A Mo atom (in Cl4Mo; bonded to 4 Cl, and to O of the surface) of the adsorbed product of the step O-H* + MoCl5 → O-MoCl4* + HCl on hydroxyl-terminated α-Al2O3(0001) at a bridging OH coverage of 15.3 nm⁻² (coverage 0.73 per nm²) was studied in HSE06 ΔSCF on r2SCAN+rVV10 geometries (remark: its lab check passed, but had no case like this; its calibration, in a metal, may not carry over; the product may have lower forms; less sure, as electrons probably drifted into a level that the hole pulls down; about the mean of a spin-split line; functionals disagree widely; less sure for a transition metal in a compound), where its EB(Mo 3d5/2) (adsorbate-free surface E_vac = 0, calibrated to one experimental line) equals 236.68 eV.

Within scalar-relativistic r2SCAN, an isolated pair of neutral Cr and Pt atoms (lowest electronic state found, positive if the Pt end is positive) is found to have a dipole moment with the atoms 1.3 Å apart of 0.62 D, a dipole moment with the atoms 1.4 Å apart of 0.43 D, a dipole moment with the atoms 1.5 Å apart of -0.05 D, a dipole moment with the atoms 1.6 Å apart of -0.55 D, a dipole moment with the atoms 1.8 Å apart of -1.68 D and a dipole moment with the atoms 2 Å apart of -2.80 D.

Within B3LYP-D4/C-PCM with no outer waters, aqueous [BiF4(H2O)]⁻ (distorted square pyramidal, singlet) is found to have a shortest bond distance d(Bi–F) of 2.120 Å, a greatest distance from Bi to a bonded F atom of 2.239 Å and a bismuth–water bond length of 2.684 Å.

Al_i in amorphous Al2SiO5 (mean over cells' lowest sites) was studied in r2SCAN meta-GGA (remark: not checked against measurements; a learned potential made the glass; a charge between them is left out, as it didn't stay on the guest), where its trap level Et − Ev (+/3+) equals 2.73 eV.

Within LAK on r2SCAN geometries, an O atom (bonded to 1 In, 1 Ga and 1 Zn at 1.83 to 2.07 Å) in amorphous In-Ga-Zn-O (In:Ga:Zn = 2:2:1) (defect-free, quenched sample 7) (remark: such values missed their lab check; a learned potential made the glass) is found to have a C_Q(¹⁷O) of 4.09 MHz.

Within harmonic transition-state theory on r2SCAN+rVV10//rev-vdW-DF2, the reaction NH2* + NH* → NH3* + N* on Mo/N-terminated β-Mo2N(001) (remark: the same calculation in rev-vdW-DF2 missed its lab check on barriers; the program warned about an electronic state) is found to have a log10 of the reverse rate coefficient in s⁻¹ per surface site at 300 °C, for unit coverages of the reacting species of 6.0.

Within r2SCAN meta-GGA, the fcc Cu(111)–C40 NbSi2(0001) contact (listed from the bottom up, matched at 4:1 surface cells, strained by up to 2.7%, each crystal's close-packed rows turned from the last one's by 28°) (remark: an idealized interface) is found to have a lower copper net Bader charge per unit area of -1.9 e/nm² and a Q_Bader/A of the upper NbSi2 of 1.9 e/nm².

the reaction Ta(CH3)(NH2)Cl2* + H* → Ta(NH2)Cl2* + CH4* on N-terminated ε-TaN(10-11) was studied in rev-vdW-DF2 (remark: a lower path, on which other bonds change too, may exist; a much lower path may exist), where its length of the breaking Ta-C bond in the transition state equals 2.35 Å, its TS C···H distance (bond formation) equals 1.50 Å, its ν_imag of the transition state (magnitude, slab frozen) equals 1034 1/cm, its net charge on the adsorbate at the saddle point (Bader partitioning) equals -0.36 e and its change in forward activation energy on including zero-point energy equals 0.00 eV.

The reaction O-H* + Hf(MeCp)2Me(OMe) → O-Hf(MeCp)2(OMe)* + CH4 (Hf(MeCp)2Me(OMe) = methoxo(methyl)bis(methylcyclopentadienyl)hafnium) at a full inhibitor layer of trimethoxy(propyl)silane (bound by Si(nPr)(OMe)3 + H* → SiC5H13O2* + CH4O; 2.5 per nm²), less one molecule per cell, on OH-terminated amorphous HfO2 (6.7 OH nm⁻²) (1.19 nm² cell, gas at 10 Pa) was studied in transition-state theory on HSE06-D3(BJ)//r2SCAN+rVV10 (remark: not checked against measurements; a spectator ligand has slipped on or left its metal; one patch of a glass that a learned potential made; with estimated vibrations), where its common logarithm of the forward reaction rate coefficient (per second, from the adsorbed state) at 250 °C equals -9.3.

Within DFT (PBEsol), the tetragonal (P42/nmc) phase of ZrO2 doped with Mg on 3.12% of cation sites, with 1.56% of the O sites vacant for charge compensation (clamped to the polar phase's (001) plane at -2% biaxial strain, in its own lowest orientation, one quasi-random Zr31MgO63 cell) (remark: the same calculation in r2SCAN+rVV10 missed its lab check) is found to have an average low-frequency dielectric constant at constant strain of 40.2, a strain-clamped static relative permittivity normal to the film, fourfold axis perpendicular to the film normal of 53.7, a smallest principal component of the clamped static dielectric tensor of 20.6, a middle eigenvalue of the static dielectric tensor at fixed strain of 45.8 and a maximum principal value of the clamped static dielectric tensor (constant strain) of 54.3.

Within LAK on r2SCAN geometries, a Zn atom (bonded to 5 O; 3.23 Å from the defect) at interstitial H (charge -1; as a hydroxyl; nearest metals Ga at 2.4 Å, Ga at 2.7 Å, In at 2.7 Å, Ga at 2.8 Å and Ga at 3.1 Å) in amorphous In-Ga-Zn-O (In:Ga:Zn = 2:1:1) (remark: such values missed their lab check; a learned potential made the glass; the structure isn't a minimum in HSE06; it may ionize in a larger cell; metals trap two of the electrons, and in HSE06 such forms are almost never as stable as charge +1) is found to have a ⁶⁷Zn quadrupole coupling constant (C_Q) of 17.6 MHz.

a free-standing (101) film of 8 cation layers cut from polar orthorhombic (Pca21) Hf0.5Zr0.5O2 (polar axis c, Hf and Zr in alternate planes, with 1 × (OH⁻ added on the positive face and H⁺ added on the negative face) per 37 Å² cell) was studied in r2SCAN+rVV10 (remark: not checked against measurements), where its fraction of the bulk polar displacement present at the slab centre, along the bulk polar direction equals 113 %, its size of the in-plane polar shift between the cation and anion sublattices in the middle of the film equals 0.232 Å and its mid-slab polar offset of cations from anions in the direction of the positive surface equals 0.229 Å.

Interstitial Au at the intrinsic stacking fault on (111) in Ge (space group Fd-3m) (charge +1, relative to its lowest site in the bulk) was studied in HSE06 on r2SCAN geometries (VASP) (remark: not checked against measurements; the reference site may not be converged), where its segregation energy at a site with 6 germanium neighbours, 0.0 Å from the fault centre equals -0.230 eV.

Within r2SCAN meta-GGA, the Na_i-In_Si complex in c-Si (in its lowest form at each charge) is found to have a lowest principal value of the force dipole tensor at defect charge q = 0 (positive when it dilates the crystal) of 14.2 eV, a second-largest principal component of the elastic dipole tensor for charge state 0 (positive if the defect expands the lattice) of 14.2 eV and a P1 in the 0 charge state (elastic dipole principal values ordered P1 ≥ P2 ≥ P3, positive for dilatation of the crystal) of 16.6 eV.

One impact of a neutral 15 eV He atom on pristine W(100) (incident along the normal, on a line that passes 0.81 Å from W at the top and 1.67 Å from W 1.5 Å below the top, slab at 0 K, depths below the host's highest atom, negative above it) was studied in r2SCAN molecular dynamics (remark: one trajectory, not a mean), where its change in potential energy ΔU at t = 76.4 fs equals 0.51 eV.

Within transition-state theory on rev-vdW-DF2//r2SCAN+rVV10, MoCl5 adsorbed on a full inhibitor layer of (dimethylamino)trimethylsilane (bound by SiMe3(NMe2) → SiC5H14N* + ½ H2; 2.0 per nm²), less one molecule per cell, on bare Mo(110) (1.54 nm² cell, gas at 10 Pa) (remark: not checked against measurements; with estimated vibrations) is found to have a log10 of the equilibrium fractional coverage by the intact molecule at 400 °C, ignoring reactions of 0.0.